{"formula": "La5Te", "sg": "P4/mmm, no. 123", "xc": "r2SCAN", "resistivity times mean free path, ρλ (along c) [10⁻¹⁶ Ω m²]": 21.31}
{"formula": "GaSi5", "sg": "P-3m1", "xc": "r2SCAN", "resistivity times mean free path, ρλ (along c) [10⁻¹⁶ Ω m²]": 5.623}
{"formula": "TiAl4", "sg": "R-3m", "xc": "r2SCAN", "resistivity times mean free path, ρλ (along c) [10⁻¹⁶ Ω m²]": 28.29}
{"formula": "Ir2PdGa3", "sg": "P4/mmm, no. 123", "xc": "r2SCAN", "resistivity times mean free path, ρλ (along c) [10⁻¹⁶ Ω m²]": 11.52}
{"formula": "CaPdSi", "sg": "P4/nmm, no. 129", "xc": "r2SCAN", "resistivity times mean free path, ρλ (along c) [10⁻¹⁶ Ω m²]": 31.27}
{"formula": "BaPt2B2C", "sg": "I4/mmm, no. 139", "xc": "r2SCAN", "resistivity times mean free path, ρλ (along c) [10⁻¹⁶ Ω m²]": 27.38}
{"formula": "BaAu3Si", "sg": "R3m, no. 160", "xc": "r2SCAN", "resistivity times mean free path, ρλ (along c) [10⁻¹⁶ Ω m²]": 17.83, "energy relative to the I4mm structure [meV/atom]": -24.26}
{"formula": "MgCd", "sg": "P4/mmm, no. 123", "xc": "AM05", "resistivity times mean free path, ρλ (along c) [10⁻¹⁶ Ω m²]": 7.930}
{"formula": "CaCd2GeSi", "sg": "I4mm, no. 107", "case": "lattice parameters set to CaAg2GeSi values", "xc": "PBEsol", "resistivity times mean free path, ρλ (along c) [10⁻¹⁶ Ω m²]": 11.07}
{"formula": "SrMgCd2Zn2", "sg": "P-3m1, no. 164", "xc": "PBEsol", "resistivity times mean free path, ρλ (along c) [10⁻¹⁶ Ω m²]": 23.82}
{"formula": "BaCoRhGe2", "sg": "I-4m2, no. 119", "xc": "r2SCAN", "resistivity times mean free path, ρλ (along c) [10⁻¹⁶ Ω m²]": 23.94}
{"formula": "Sr2Ag", "sg": "I4/mmm", "xc": "PBEsol", "resistivity times mean free path, ρλ (along c) [10⁻¹⁶ Ω m²]": 16.17}